Crystal, Symmetry, Method, Result
C10H18N2O6, P21, r2SCAN+rVV10, average QTAIM atomic volume of C 7.8 Å^3; average QTAIM atomic volume of H 4.6 Å^3; average QTAIM atomic volume of O 17.2 Å^3; average QTAIM atomic volume of N 13.1 Å^3
YSiF7, P2_1, DFT-r2SCAN, elastic stiffness constant C11 137 GPa; elastic stiffness constant C12 70.4 GPa; elastic stiffness constant C13 56.4 GPa; elastic stiffness constant C22 89.2 GPa; elastic stiffness constant C23 24.7 GPa; elastic stiffness constant C33 178 GPa
NaSbP2S6, P21, DFT-r2SCAN, CBM effective mass 3.50 mₑ
RbCaInCl4, I4mm, r2SCAN+rVV10, hole effective mass m_h* in the (001) plane 1.3 mₑ; m_h* along c 15 mₑ
BaCrF7, P21/c, r2SCAN+U, elastic stiffness constant C44 14.5 GPa; elastic stiffness constant C55 16.2 GPa; elastic stiffness constant C66 13.1 GPa; elastic stiffness constant C15 4.3 GPa; elastic stiffness constant C25 -4.0 GPa; elastic stiffness constant C35 -1.1 GPa
Ag2Mg(SeO3)2, C2/m, DFT-r2SCAN, E above hull 78 meV atom⁻¹; atomisation energy per atom 3.73 eV/atom; theoretical density 5.73 g cm⁻³
CsNaTiF6, Pbcm, DFT-r2SCAN, absolute value of eQV_zz/h at the sodium nucleus 0.498 MHz; highest nuclear quadrupole resonance frequency of sodium 0.255 MHz; Ti-site V_zz 1.28 ×10²¹ V/m²; EFG asymmetry parameter η at the Ti site 0.99; absolute value of eQV_zz/h at the titanium nucleus 7.65 MHz; highest nuclear quadrupole resonance frequency of titanium 1.47 MHz
Ta2CTeS, P3m1, r2SCAN+rVV10, bulk modulus K 75 GPa
CaLaY2Sb4, P2/m, r2SCAN+rVV10, interband ε_2 at 0.5 eV 14; interband ε_2 at 0.75 eV 20; interband ε_2 at 1 eV 14; interband ε_2 at 1.25 eV 12; interband ε_2 at 1.5 eV 9.1; interband ε_2 at 2 eV 7.4
La5Pd2Au2, Cmce, DFT-r2SCAN, La 5d PDOS per atom integrated over occupied states 2.2; normalized first moment of the occupied La 5d projected density of states about E_F -1.92 eV; La 4f PDOS per atom integrated over occupied states 0.2; normalized first moment of the occupied La 4f projected density of states about E_F -1.96 eV; Pd 4d PDOS per atom integrated over occupied states 9.2; normalized first moment of the occupied Pd 4d projected density of states about E_F -3.42 eV
Ba5Ga6, P6_3/mcm, DFT-r2SCAN, distance between nearest gallium atoms 2.68 angstrom; Ba–Ga nearest-neighbor distance 3.44 angstrom
SrCa2ZnF8, P2/m, DFT-r2SCAN, E above hull 68 meV atom⁻¹; atomisation energy per atom 4.97 eV/atom; theoretical density 3.98 g cm⁻³